Relaxed structures from a DFT study of interstitial Li at the Si core of the basal 90° Shockley partial in SiC (P63mc)

They can include metastable forms and reference structures, such as a clean host or a free molecule. Learned potentials proposed many of the starting structures, and made any amorphous part.

The defect in the dipole's cell (C448LiSi448, net moment 1 μB), relaxed in r2SCAN:
897
Lattice="19.5304 -20.1947 -1.4829 17.7455 20.1947 1.5496 0 0 12.3107" pbc="T T T"
C 7.012 -2.984 -0.081
Si 5.335 -2.257 -0.094
C 19.125 -17.964 0.011
Si 20.92 -17.343 -0.006
C 15.728 -15.382 0.03
C 20.999 -15.449 0.01
Si 17.493 -14.778 0.024
Si 22.789 -14.827 0.007
C 17.516 -12.891 0.031
C 22.823 -12.923 0.026
Si 15.748 -12.268 0.038
Si 21.05 -12.285 0.028
Si 26.394 -12.317 0.044
C 10.431 -10.422 0.037
C 15.74 -10.391 0.045
C 21.054 -10.391 0.038
C 26.4 -10.4 0.045
Si 13.966 -9.777 0.046
Si 19.275 -9.758 0.042
Si 24.618 -9.754 0.04
C 8.648 -7.958 0.008
C 24.608 -7.84 0.043
Si 10.419 -7.361 0.042
Si 21.019 -7.234 0.047
Si 26.39 -7.191 0.044
C 26.365 -5.277 0.038
Si 6.935 -4.857 -0.029
Si 22.729 -4.7 0.042
Si 28.157 -4.607 0.043
C 22.61 -2.807 0.034
C 33.725 -2.801 0.048
C 28.113 -2.675 0.031
Si 20.784 -2.193 0.049
Si 26.225 -2.107 -0.005
Si 31.956 -2.109 0.05
C 20.567 -0.309 0.044
C 13.94 -7.9 0.055
C 19.247 -7.863 0.051
C 29.969 -7.821 0.058
Si 15.694 -7.258 0.058
C 10.41 -5.512 0.062
C 15.64 -5.375 0.072
C 20.961 -5.343 0.051
C 31.795 -5.285 0.066
Si 12.136 -4.821 0.079
Si 17.387 -4.728 0.065
C 12.081 -2.935 0.12
C 17.271 -2.836 0.074
Si 15.477 -2.219 0.098
C 15.251 -0.334 0.121
Si 18.764 0.32 0.069
Si 10.319 -2.41 0.152
Si 13.426 0.278 0.179
C 9.897 -0.577 0.449
Si 29.481 0.54 0.413
C 8.311 -0.562 1.103
Si 7.891 -2.395 1.444
C 2.94 -0.32 1.44
Si 4.766 0.291 1.382
C 4.949 2.182 1.444
Si 6.786 2.766 1.444
C 23.668 -15.473 1.542
Si 7.767 -7.356 1.541
C 7.779 -5.5 1.524
C 4.439 -2.879 1.458
Si 2.716 -2.215 1.47
C 23.222 -0.287 1.537
Si 31.534 0.539 1.479
C 6.829 4.675 1.497
Si 10.43 10.441 1.545
C 15.798 12.315 1.543
C 21.101 12.279 1.538
Si 17.584 12.933 1.538
Si 22.872 12.881 1.538
Si 12.233 12.993 1.548
C 17.643 14.826 1.525
C 22.909 14.758 1.518
Si 14.091 15.499 1.534
Si 19.435 15.451 1.515
C 19.557 17.348 1.49
Si 17.814 17.998 1.504
Si 18.268 -17.326 1.555
C 18.346 -15.434 1.56
Si 14.85 -14.767 1.573
Si 20.126 -14.809 1.554
C 14.865 -12.887 1.576
C 20.161 -12.911 1.565
C 25.494 -12.948 1.576
Si 13.098 -12.27 1.581
Si 18.394 -12.276 1.572
Si 23.718 -12.298 1.569
C 13.091 -10.405 1.583
C 18.393 -10.39 1.581
C 23.726 -10.395 1.577
Si 11.315 -9.81 1.578
Si 16.617 -9.762 1.585
Si 21.943 -9.758 1.579
Si 27.291 -9.751 1.587
C 11.301 -7.949 1.581
C 16.586 -7.874 1.594
C 21.923 -7.855 1.585
C 27.29 -7.825 1.586
Si 13.052 -7.299 1.595
Si 18.349 -7.243 1.592
Si 23.701 -7.218 1.583
Si 29.072 -7.171 1.595
C 13.016 -5.426 1.614
C 18.289 -5.356 1.6
C 23.655 -5.319 1.582
C 29.065 -5.236 1.599
Si 9.541 -4.922 1.602
Si 14.748 -4.753 1.615
Si 20.047 -4.717 1.592
Si 25.434 -4.662 1.575
Si 30.871 -4.6 1.589
C 14.647 -2.86 1.637
C 19.926 -2.825 1.591
C 25.341 -2.756 1.557
C 30.872 -2.624 1.583
Si 18.119 -2.203 1.609
Si 23.477 -2.167 1.568
Si 34.665 -2.172 1.575
Si 28.911 -2.064 1.634
C 17.912 -0.318 1.614
C 34.903 -0.28 1.58
Si 16.102 0.308 1.647
Si 21.416 0.33 1.569
Si 26.593 0.312 1.639
Si 36.704 0.339 1.559
C 10.513 2.084 1.643
C 15.938 2.202 1.623
C 21.252 2.223 1.582
C 26.493 2.27 1.58
C 31.676 2.394 1.592
Si 12.306 2.77 1.635
Si 17.701 2.836 1.602
Si 22.989 2.865 1.577
Si 33.43 2.939 1.58
C 12.241 4.673 1.594
C 17.617 4.726 1.584
C 22.929 4.75 1.573
C 28.194 4.849 1.606
Si 8.634 5.287 1.559
Si 14.024 5.333 1.588
Si 19.382 5.362 1.576
Si 24.672 5.416 1.581
Si 29.964 5.455 1.596
C 8.641 7.219 1.553
C 13.995 7.242 1.57
C 19.342 7.255 1.567
C 24.65 7.286 1.575
C 29.96 7.321 1.591
Si 12.207 7.868 1.565
Si 17.561 7.88 1.566
Si 22.874 7.885 1.568
Si 28.185 7.916 1.591
C 12.208 9.782 1.553
C 17.552 9.772 1.555
C 22.86 9.758 1.559
Si 15.777 10.412 1.553
Si 21.091 10.392 1.553
Si 26.399 10.373 1.57
C 9.557 -3.091 1.663
Si 12.865 -2.261 1.667
C 12.576 -0.378 1.747
C 28.407 -0.223 1.733
Si 28.217 3.005 1.66
Si 10.706 0.184 1.885
Si 7.496 0.204 2.753
C 5.625 -0.363 2.89
Si 6.935 -4.858 3.049
C 7.012 -2.984 2.997
Si 5.335 -2.257 2.984
Si 2.083 0.321 2.991
C 7.692 2.103 2.972
C 2.255 2.213 3.01
Si 4.067 2.825 2.993
Si 5.939 5.331 3.038
Si 22.071 15.418 3.049
C 16.892 17.368 3.047
C 19.119 -17.967 3.088
Si 20.915 -17.346 3.072
C 20.996 -15.451 3.088
C 15.703 -15.419 3.11
Si 17.477 -14.797 3.102
Si 22.787 -14.829 3.085
C 17.508 -12.904 3.108
C 22.822 -12.924 3.104
Si 15.744 -12.272 3.116
Si 21.049 -12.287 3.106
Si 26.394 -12.317 3.122
C 10.431 -10.422 3.114
C 15.739 -10.394 3.122
C 21.054 -10.393 3.116
C 26.4 -10.401 3.124
Si 13.965 -9.779 3.124
Si 19.275 -9.759 3.121
Si 24.618 -9.755 3.118
C 8.648 -7.959 3.086
C 13.94 -7.901 3.132
C 19.247 -7.864 3.129
C 24.607 -7.843 3.122
C 29.969 -7.822 3.134
Si 10.419 -7.361 3.119
Si 15.694 -7.258 3.135
Si 21.018 -7.234 3.125
Si 26.388 -7.193 3.124
C 10.411 -5.512 3.139
C 15.64 -5.375 3.149
C 20.96 -5.343 3.129
C 26.358 -5.281 3.125
C 31.79 -5.284 3.115
Si 17.387 -4.728 3.143
Si 22.729 -4.701 3.121
C 22.61 -2.806 3.112
C 33.697 -2.783 3.105
Si 20.784 -2.191 3.126
Si 26.163 -2.134 3.146
Si 31.909 -2.104 3.108
C 20.567 -0.307 3.117
C 25.73 -0.284 3.115
C 32.174 -0.215 3.089
Si 18.763 0.32 3.144
Si 23.99 0.348 3.104
Si 34.026 0.371 3.1
C 18.605 2.213 3.139
C 23.873 2.245 3.108
C 34.23 2.257 3.118
Si 9.55 2.692 3.136
Si 20.357 2.846 3.124
Si 25.591 2.93 3.111
Si 30.801 2.948 3.148
C 9.534 4.626 3.115
C 14.938 4.711 3.13
C 20.28 4.733 3.115
C 25.561 4.8 3.107
C 30.825 4.821 3.134
Si 11.325 5.298 3.125
Si 16.712 5.354 3.121
Si 22.036 5.374 3.112
Si 27.311 5.453 3.139
C 11.315 7.222 3.106
C 16.674 7.253 3.107
C 22 7.26 3.106
C 27.301 7.314 3.128
Si 9.535 7.866 3.092
Si 14.887 7.876 3.106
Si 20.223 7.879 3.104
Si 25.526 7.902 3.115
C 9.538 9.789 3.083
C 14.882 9.777 3.094
C 20.21 9.763 3.094
C 25.514 9.763 3.107
Si 13.104 10.424 3.09
Si 18.44 10.403 3.091
Si 23.74 10.378 3.097
C 13.123 12.34 3.081
C 18.458 12.299 3.078
C 23.74 12.252 3.082
Si 20.235 12.915 3.074
Si 14.917 12.954 3.08
C 20.289 14.805 3.057
C 14.969 14.852 3.072
Si 16.774 15.47 3.061
Si 12.136 -4.821 3.156
Si 28.149 -4.612 3.159
C 12.082 -2.935 3.198
C 17.271 -2.836 3.151
C 28.089 -2.68 3.209
Si 10.319 -2.411 3.23
Si 15.477 -2.219 3.175
C 15.251 -0.334 3.198
C 13.247 2.171 3.184
C 29.041 2.368 3.187
Si 15.02 2.819 3.16
Si 13.426 0.278 3.257
Si 28.685 0.55 3.448
C 9.898 -0.577 3.527
C 8.311 -0.562 4.181
C 4.439 -2.879 4.535
Si 7.891 -2.395 4.521
Si 2.715 -2.215 4.546
C 2.939 -0.32 4.516
Si 4.766 0.29 4.459
C 4.948 2.181 4.521
Si 6.786 2.766 4.521
Si 18.261 -17.33 4.631
C 23.667 -15.473 4.619
C 18.341 -15.439 4.637
Si 20.122 -14.812 4.63
C 20.159 -12.913 4.643
Si 18.391 -12.281 4.648
Si 23.718 -12.298 4.647
Si 7.767 -7.357 4.619
C 7.779 -5.501 4.602
Si 34.651 -2.176 4.644
C 23.167 -0.291 4.64
C 34.865 -0.282 4.638
Si 36.683 0.337 4.625
Si 26.598 0.53 4.577
C 6.828 4.674 4.575
Si 8.634 5.287 4.637
C 8.641 7.219 4.63
C 13.995 7.242 4.648
C 19.343 7.255 4.644
C 24.65 7.285 4.65
Si 12.207 7.867 4.643
Si 17.561 7.88 4.644
Si 22.875 7.884 4.645
C 12.208 9.782 4.629
C 17.552 9.772 4.632
C 22.86 9.758 4.636
Si 10.43 10.441 4.622
Si 15.777 10.412 4.63
Si 21.091 10.392 4.631
Si 26.399 10.372 4.647
C 15.798 12.315 4.618
C 21.101 12.279 4.616
Si 17.584 12.934 4.614
Si 22.872 12.882 4.616
Si 12.232 12.994 4.61
C 17.642 14.827 4.601
C 22.909 14.758 4.595
Si 14.08 15.508 4.602
Si 19.434 15.451 4.591
C 19.554 17.349 4.566
Si 17.811 17.998 4.579
C 18.019 19.893 4.572
Si 14.845 -14.774 4.652
C 14.865 -12.892 4.654
C 25.494 -12.948 4.654
Si 13.098 -12.272 4.658
C 13.091 -10.407 4.66
C 18.391 -10.393 4.658
C 23.726 -10.394 4.656
Si 11.315 -9.811 4.656
Si 16.616 -9.763 4.662
Si 21.942 -9.759 4.656
Si 27.292 -9.752 4.665
C 11.301 -7.949 4.659
C 16.586 -7.875 4.672
C 21.921 -7.858 4.663
C 27.293 -7.826 4.664
Si 13.052 -7.299 4.672
Si 18.349 -7.243 4.67
Si 23.698 -7.221 4.661
Si 29.077 -7.177 4.677
C 13.016 -5.426 4.691
C 18.289 -5.356 4.678
C 23.648 -5.326 4.663
C 29.086 -5.25 4.683
Si 9.541 -4.922 4.679
Si 14.749 -4.752 4.692
Si 20.047 -4.717 4.67
Si 25.424 -4.672 4.667
Si 30.916 -4.654 4.668
C 9.557 -3.091 4.741
C 14.648 -2.86 4.715
C 19.925 -2.824 4.668
C 25.306 -2.785 4.669
C 30.987 -2.755 4.666
Si 12.865 -2.261 4.745
Si 18.118 -2.202 4.687
Si 23.458 -2.168 4.66
Si 29.192 -2.071 4.715
C 17.912 -0.317 4.691
Si 16.102 0.308 4.724
Si 21.391 0.331 4.661
Si 31.406 0.394 4.69
C 10.514 2.084 4.721
C 15.938 2.202 4.7
C 21.248 2.225 4.661
C 31.606 2.28 4.682
C 26.429 2.392 4.662
Si 12.307 2.769 4.712
Si 17.701 2.836 4.679
Si 22.99 2.867 4.653
Si 33.379 2.888 4.662
Si 28.176 3.012 4.714
C 12.241 4.673 4.671
C 17.618 4.726 4.662
C 22.927 4.751 4.65
C 28.191 4.861 4.682
Si 14.024 5.333 4.666
Si 19.383 5.362 4.654
Si 24.674 5.411 4.652
Si 29.96 5.45 4.674
C 29.961 7.319 4.669
Si 28.185 7.915 4.668
C 12.577 -0.378 4.825
C 29.646 -0.222 4.808
Si 10.706 0.184 4.963
Si 7.496 0.204 5.83
C 5.626 -0.363 5.966
C 7.692 2.103 6.049
Si 20.916 -17.346 6.148
Si 6.935 -4.858 6.126
C 7.012 -2.984 6.074
Si 5.335 -2.257 6.061
C 25.788 -0.242 6.102
Si 2.079 0.32 6.063
C 2.253 2.211 6.085
Si 4.067 2.824 6.069
Si 5.939 5.33 6.116
C 20.289 14.805 6.133
C 14.966 14.853 6.14
Si 22.07 15.418 6.126
Si 16.771 15.471 6.135
C 16.883 17.37 6.118
C 19.12 -17.968 6.163
C 20.996 -15.451 6.164
C 15.704 -15.421 6.187
Si 17.476 -14.798 6.179
Si 22.787 -14.828 6.162
C 17.508 -12.905 6.187
C 22.821 -12.924 6.182
Si 15.745 -12.273 6.192
Si 21.049 -12.288 6.183
Si 26.394 -12.317 6.199
C 10.431 -10.421 6.193
C 15.739 -10.395 6.199
C 21.054 -10.393 6.194
C 26.401 -10.4 6.202
Si 13.966 -9.778 6.2
Si 19.274 -9.76 6.197
Si 24.62 -9.753 6.196
C 8.648 -7.959 6.164
C 13.94 -7.9 6.209
C 19.246 -7.865 6.206
C 24.612 -7.837 6.199
C 29.972 -7.828 6.214
Si 10.419 -7.361 6.197
Si 15.694 -7.258 6.212
Si 21.017 -7.235 6.203
Si 26.397 -7.187 6.202
C 10.411 -5.512 6.217
C 15.64 -5.375 6.227
C 20.957 -5.345 6.208
C 26.377 -5.27 6.201
C 31.808 -5.314 6.206
Si 12.136 -4.821 6.234
Si 17.387 -4.728 6.22
Si 22.724 -4.702 6.201
Si 28.172 -4.579 6.22
C 17.272 -2.835 6.229
C 22.597 -2.811 6.197
C 33.733 -2.807 6.193
C 28.16 -2.602 6.239
Si 20.776 -2.191 6.208
Si 26.201 -2.084 6.182
Si 31.963 -2.145 6.205
C 20.548 -0.308 6.203
C 32.248 -0.259 6.215
Si 18.755 0.32 6.226
Si 24.016 0.354 6.162
Si 34.042 0.353 6.195
C 18.604 2.214 6.218
C 34.223 2.244 6.196
C 23.864 2.25 6.19
C 29.028 2.384 6.246
Si 9.55 2.691 6.213
Si 15.021 2.818 6.238
Si 20.357 2.848 6.203
Si 30.781 2.94 6.222
Si 25.57 2.961 6.197
C 9.534 4.626 6.192
C 14.939 4.711 6.208
C 20.28 4.734 6.194
C 25.552 4.824 6.198
C 30.826 4.816 6.21
Si 11.325 5.298 6.202
Si 16.713 5.354 6.199
Si 22.037 5.374 6.19
Si 27.309 5.456 6.217
C 11.315 7.222 6.183
C 16.674 7.253 6.185
C 22.001 7.261 6.185
C 27.301 7.318 6.207
Si 9.535 7.866 6.17
Si 14.887 7.876 6.184
Si 20.224 7.879 6.182
Si 25.525 7.901 6.193
C 9.539 9.788 6.16
C 14.882 9.777 6.17
C 20.209 9.764 6.171
C 25.513 9.763 6.185
Si 13.104 10.425 6.164
Si 18.44 10.403 6.168
Si 23.74 10.378 6.174
C 13.121 12.342 6.152
C 18.457 12.299 6.155
C 23.74 12.252 6.159
Si 20.235 12.916 6.151
Si 14.915 12.954 6.152
C 12.082 -2.935 6.276
Si 10.319 -2.411 6.307
Si 15.477 -2.219 6.253
C 15.252 -0.334 6.277
Si 13.427 0.279 6.335
C 13.247 2.171 6.262
Si 28.814 0.521 6.399
C 9.897 -0.577 6.604
C 8.311 -0.563 7.259
Si 4.766 0.29 7.534
C 4.438 -2.88 7.612
Si 7.89 -2.395 7.599
Si 2.714 -2.216 7.623
C 2.939 -0.321 7.59
Si 26.651 0.504 7.581
C 4.949 2.181 7.598
Si 6.786 2.766 7.598
C 19.553 17.349 7.641
C 18.01 19.892 7.64
Si 18.267 -17.329 7.707
C 23.668 -15.473 7.696
C 18.344 -15.437 7.714
Si 14.849 -14.771 7.727
Si 20.125 -14.811 7.707
C 14.866 -12.889 7.731
C 20.16 -12.912 7.72
C 25.495 -12.948 7.732
Si 13.1 -12.268 7.731
Si 18.392 -12.28 7.725
Si 23.719 -12.297 7.724
C 13.092 -10.404 7.737
C 18.391 -10.392 7.735
C 23.727 -10.392 7.733
Si 11.315 -9.81 7.733
Si 16.616 -9.762 7.738
Si 21.944 -9.757 7.733
Si 27.293 -9.75 7.743
C 11.301 -7.949 7.737
C 16.586 -7.874 7.749
C 21.924 -7.855 7.74
C 27.295 -7.823 7.742
Si 7.767 -7.356 7.696
Si 13.052 -7.299 7.75
Si 18.349 -7.243 7.747
Si 23.702 -7.216 7.738
C 7.779 -5.5 7.679
C 23.655 -5.32 7.738
Si 20.045 -4.717 7.748
Si 25.435 -4.658 7.731
Si 30.923 -4.657 7.746
C 25.332 -2.768 7.714
C 31.003 -2.76 7.747
Si 23.468 -2.165 7.726
Si 34.673 -2.182 7.728
C 23.174 -0.29 7.7
C 34.898 -0.289 7.722
Si 21.395 0.331 7.732
Si 36.698 0.334 7.705
C 21.248 2.225 7.741
C 26.442 2.373 7.724
Si 22.99 2.868 7.73
Si 33.38 2.885 7.737
C 6.829 4.674 7.652
C 12.241 4.673 7.749
C 17.618 4.726 7.74
C 22.927 4.753 7.731
Si 8.634 5.286 7.714
Si 14.024 5.333 7.743
Si 19.383 5.362 7.732
Si 24.671 5.42 7.735
Si 29.96 5.448 7.747
C 8.642 7.218 7.708
C 13.996 7.242 7.725
C 19.343 7.255 7.722
C 24.648 7.291 7.734
C 29.961 7.318 7.745
Si 12.208 7.867 7.72
Si 17.561 7.88 7.722
Si 22.874 7.887 7.724
Si 28.186 7.916 7.745
C 12.209 9.782 7.706
C 17.551 9.772 7.709
C 22.859 9.759 7.714
Si 10.431 10.438 7.701
Si 15.777 10.412 7.707
Si 21.091 10.392 7.708
Si 26.399 10.372 7.725
C 15.797 12.315 7.694
C 21.1 12.279 7.693
Si 17.583 12.934 7.691
Si 22.872 12.882 7.694
Si 12.239 12.979 7.695
C 17.64 14.827 7.676
C 22.908 14.758 7.673
Si 14.095 15.491 7.684
Si 19.433 15.451 7.668
Si 17.807 17.997 7.653
Si 29.078 -7.171 7.751
C 13.016 -5.426 7.769
C 18.288 -5.356 7.756
C 29.09 -5.236 7.754
Si 9.541 -4.922 7.757
Si 14.748 -4.752 7.77
C 9.557 -3.091 7.818
C 14.648 -2.86 7.792
C 19.922 -2.824 7.75
Si 12.865 -2.261 7.822
Si 18.117 -2.202 7.767
Si 29.212 -2.041 7.788
C 17.912 -0.317 7.775
Si 16.102 0.309 7.805
Si 31.433 0.384 7.777
C 10.514 2.084 7.798
C 15.938 2.202 7.779
C 31.611 2.276 7.755
Si 12.306 2.77 7.79
Si 17.701 2.836 7.758
Si 28.179 3 7.768
C 28.192 4.857 7.758
C 12.576 -0.378 7.903
C 29.668 -0.196 7.907
Si 10.706 0.184 8.041
Si 7.495 0.204 8.907
C 5.624 -0.363 9.044
Si 5.334 -2.257 9.139
C 25.755 -0.26 9.107
Si 2.088 0.32 9.14
C 7.692 2.103 9.127
Si 4.069 2.825 9.146
C 19.13 -17.965 9.239
Si 20.922 -17.343 9.224
C 21 -15.449 9.241
Si 22.789 -14.827 9.239
C 8.648 -7.958 9.241
Si 6.934 -4.857 9.204
C 7.012 -2.984 9.151
Si 26.204 -2.093 9.238
Si 24.011 0.353 9.218
C 2.257 2.212 9.162
Si 5.939 5.331 9.193
Si 9.535 7.865 9.248
C 9.539 9.787 9.238
C 14.884 9.776 9.248
C 20.209 9.764 9.249
Si 13.106 10.42 9.245
Si 18.439 10.403 9.246
C 13.126 12.332 9.235
C 18.456 12.3 9.232
C 23.74 12.252 9.237
Si 14.919 12.949 9.233
Si 20.234 12.916 9.229
C 14.974 14.845 9.223
C 20.288 14.805 9.211
Si 22.07 15.418 9.204
Si 16.777 15.467 9.216
C 16.898 17.364 9.2
C 15.709 -15.413 9.265
Si 17.482 -14.793 9.256
C 17.51 -12.901 9.264
C 22.823 -12.922 9.258
Si 15.747 -12.268 9.268
Si 21.05 -12.286 9.26
Si 26.394 -12.316 9.277
C 10.43 -10.42 9.271
C 15.74 -10.391 9.276
C 21.055 -10.392 9.27
C 26.401 -10.4 9.279
Si 13.966 -9.777 9.278
Si 19.275 -9.758 9.274
Si 24.621 -9.751 9.273
C 13.94 -7.9 9.287
C 19.247 -7.863 9.283
C 24.613 -7.835 9.277
C 29.973 -7.828 9.289
Si 10.419 -7.361 9.275
Si 15.694 -7.258 9.29
Si 21.019 -7.233 9.28
Si 26.398 -7.181 9.278
C 10.411 -5.512 9.294
C 15.64 -5.375 9.305
C 20.96 -5.343 9.284
C 26.379 -5.259 9.275
C 31.812 -5.315 9.286
Si 12.136 -4.82 9.312
Si 17.387 -4.728 9.298
Si 22.728 -4.699 9.276
Si 28.177 -4.573 9.293
C 17.27 -2.836 9.308
C 22.607 -2.806 9.27
C 33.743 -2.809 9.274
C 28.17 -2.588 9.309
Si 15.476 -2.219 9.331
Si 20.783 -2.191 9.284
Si 31.975 -2.148 9.282
C 20.569 -0.307 9.286
C 32.286 -0.262 9.288
Si 18.764 0.32 9.307
Si 34.073 0.353 9.27
C 13.247 2.171 9.34
C 18.605 2.213 9.297
C 23.875 2.249 9.268
C 34.231 2.245 9.271
C 29.042 2.384 9.313
Si 9.55 2.692 9.291
Si 15.02 2.819 9.316
Si 20.358 2.846 9.281
Si 25.587 2.948 9.259
Si 30.795 2.943 9.291
C 9.534 4.626 9.27
C 14.939 4.711 9.286
C 20.28 4.733 9.273
C 25.559 4.813 9.277
C 30.828 4.819 9.285
Si 11.326 5.298 9.28
Si 16.713 5.354 9.277
Si 22.036 5.375 9.269
Si 27.312 5.457 9.287
C 11.316 7.222 9.261
C 16.674 7.253 9.263
C 22 7.261 9.264
C 27.302 7.317 9.285
Si 14.888 7.875 9.262
Si 20.223 7.88 9.26
Si 25.525 7.902 9.272
C 25.513 9.764 9.264
Si 23.74 10.378 9.252
C 12.082 -2.935 9.353
Si 10.319 -2.41 9.385
C 15.251 -0.334 9.355
Si 13.426 0.278 9.413
Si 28.826 0.524 9.474
C 9.897 -0.577 9.682
C 8.31 -0.562 10.336
Si 26.64 0.459 10.504
Si 4.766 0.29 10.614
C 4.439 -2.88 10.691
Si 7.89 -2.395 10.676
Si 2.716 -2.216 10.703
C 2.94 -0.32 10.671
C 4.949 2.182 10.676
Si 6.786 2.766 10.676
C 6.829 4.675 10.73
Si 19.435 15.45 10.747
C 19.558 17.347 10.722
Si 17.815 17.996 10.734
C 18.029 19.891 10.717
Si 18.279 -17.321 10.782
C 23.668 -15.472 10.774
C 18.351 -15.43 10.792
Si 14.861 -14.753 10.804
Si 20.129 -14.807 10.784
C 14.869 -12.878 10.808
C 20.162 -12.909 10.797
C 25.495 -12.947 10.809
Si 13.1 -12.268 10.812
Si 18.395 -12.275 10.802
Si 23.719 -12.297 10.801
C 13.091 -10.404 10.816
C 18.393 -10.389 10.812
C 23.727 -10.393 10.809
Si 11.315 -9.809 10.811
Si 16.617 -9.761 10.817
Si 21.943 -9.757 10.811
Si 27.292 -9.75 10.82
C 11.301 -7.948 10.815
C 16.586 -7.873 10.827
C 21.924 -7.854 10.817
C 27.294 -7.824 10.818
Si 7.767 -7.356 10.774
Si 13.052 -7.299 10.828
Si 18.349 -7.243 10.825
Si 23.702 -7.216 10.815
Si 29.079 -7.175 10.824
C 7.779 -5.5 10.757
C 13.016 -5.426 10.847
C 18.289 -5.356 10.833
C 23.655 -5.318 10.814
C 29.091 -5.246 10.824
Si 9.541 -4.921 10.835
Si 14.748 -4.753 10.848
Si 20.047 -4.717 10.825
Si 25.433 -4.656 10.807
Si 30.923 -4.653 10.823
C 19.925 -2.825 10.825
C 25.33 -2.756 10.787
C 31.004 -2.756 10.822
Si 18.119 -2.203 10.844
Si 23.475 -2.166 10.801
Si 34.675 -2.178 10.81
C 17.913 -0.318 10.85
C 23.226 -0.286 10.793
C 34.933 -0.286 10.792
Si 21.419 0.331 10.819
Si 36.719 0.336 10.779
Si 31.493 0.387 10.826
C 21.254 2.224 10.819
C 31.62 2.288 10.834
C 26.474 2.356 10.8
Si 17.701 2.836 10.836
Si 22.992 2.867 10.803
Si 33.395 2.893 10.814
Si 28.23 3.032 10.813
C 12.241 4.673 10.827
C 17.617 4.726 10.818
C 22.93 4.751 10.809
C 28.201 4.867 10.837
Si 8.634 5.287 10.792
Si 14.024 5.333 10.821
Si 19.383 5.362 10.81
Si 24.675 5.413 10.812
Si 29.969 5.467 10.818
C 8.642 7.219 10.786
C 13.996 7.242 10.803
C 19.342 7.255 10.8
C 24.651 7.285 10.812
C 29.962 7.329 10.82
Si 12.208 7.867 10.799
Si 17.561 7.88 10.799
Si 22.874 7.885 10.802
Si 28.185 7.917 10.822
C 12.21 9.782 10.786
C 17.552 9.772 10.788
C 22.86 9.758 10.792
Si 10.431 10.438 10.777
Si 15.777 10.411 10.786
Si 21.091 10.392 10.786
Si 26.399 10.374 10.803
C 15.798 12.314 10.775
C 21.1 12.279 10.771
Si 17.583 12.933 10.77
Si 22.872 12.882 10.771
Si 12.241 12.979 10.774
C 17.643 14.825 10.757
C 22.908 14.759 10.751
Si 14.099 15.489 10.764
C 9.557 -3.091 10.896
C 14.647 -2.86 10.87
Si 12.864 -2.261 10.9
Si 29.214 -2.053 10.875
Si 16.102 0.308 10.881
C 10.513 2.084 10.876
C 15.938 2.202 10.856
Si 12.306 2.77 10.868
C 12.576 -0.378 10.98
C 29.704 -0.2 11.003
Si 10.706 0.184 11.118
Si 7.496 0.204 11.986
C 5.624 -0.363 12.123
C 25.955 -0.213 12.249
Si 2.086 0.321 12.224
C 7.692 2.103 12.205
C 2.257 2.213 12.242
Si 4.069 2.825 12.225
C 32.371 -0.245 12.327
Si 24.089 0.362 12.308
Si 34.116 0.361 12.334
Li 27.379 1.468 12.301
C 23.876 2.249 12.344
C 34.249 2.257 12.347
C 9.534 4.626 12.348
C 20.28 4.733 12.349
Si 5.94 5.331 12.271
Si 22.036 5.374 12.346
C 11.315 7.222 12.339
C 16.674 7.253 12.34
C 22 7.26 12.341
Si 9.535 7.866 12.326
Si 14.887 7.876 12.34
Si 20.223 7.879 12.337
Si 25.526 7.902 12.35
C 9.539 9.789 12.316
C 14.882 9.777 12.327
C 20.21 9.764 12.327
C 25.514 9.763 12.341
Si 13.104 10.424 12.325
Si 18.44 10.403 12.324
Si 23.74 10.378 12.33
C 13.122 12.341 12.32
C 18.457 12.299 12.311
C 23.74 12.252 12.315
Si 20.235 12.915 12.307
Si 14.917 12.951 12.314
C 14.971 14.847 12.307
C 20.289 14.804 12.29
Si 22.07 15.418 12.282
Si 16.777 15.467 12.296
C 16.899 17.363 12.282
C 13.247 2.171 12.417
C 18.606 2.213 12.373
C 29.072 2.386 12.42
Si 9.55 2.692 12.369
Si 15.02 2.819 12.393
Si 20.359 2.847 12.357
Si 25.565 2.95 12.35
Si 30.824 3.002 12.368
C 14.938 4.711 12.364
C 25.566 4.804 12.358
C 30.834 4.854 12.357
Si 11.325 5.298 12.358
Si 16.712 5.354 12.355
Si 27.318 5.451 12.373
C 27.303 7.312 12.363
C 18.022 19.894 13.805
